| crystal | symmetry | system | method | remark | result |
|---|---|---|---|---|---|
| HfSiO4 | I41/amd | F on O's site next to Y on Hf's site, in its lowest form at each charge | HSE06 | not checked against measurements | change in formation energy at a hydrostatic volume change of -1.5% (charge 0) 189 meV; change in formation energy at a hydrostatic volume change of +1.5% (charge 0) -188 meV; change in formation energy at -2% biaxial strain in the (001) plane (charge 0) 321 meV; change in formation energy at +2% biaxial strain in the (001) plane (charge 0) -291 meV; change in formation energy at -1% strain under uniaxial stress along [100] in the most favourable orientation (charge 0) 58 meV; change in formation energy at +1% strain under uniaxial stress along [100] in the most favourable orientation (charge 0) -88 meV |
| monoclinic zirconia | - | defect pair of an O-site vacancy and Ta replacing Zr (V_O–Ta_Zr), in its lowest form at each charge | HSE06 | not checked against measurements | change in formation energy at a hydrostatic volume change of -1.5% (charge -1, Fermi level at the valence band top) -73 meV; change in formation energy at a hydrostatic volume change of +1.5% (charge -1, Fermi level at the valence band top) 85 meV; change in formation energy at -2% biaxial strain in the (001) plane (charge -1, Fermi level at the valence band top) 62 meV; change in formation energy at +2% biaxial strain in the (001) plane (charge -1, Fermi level at the valence band top) -79 meV; change in formation energy at -1% strain under uniaxial stress along [100] (charge -1, Fermi level at the valence band top) 13 meV; change in formation energy at +1% strain under uniaxial stress along [100] (charge -1, Fermi level at the valence band top) -15 meV |